{"formula": "LiAgP2S6", "sg": "C2", "xc": "PBEsol", "d_avg (S site to first-shell neighbours) [Å]": 2.076}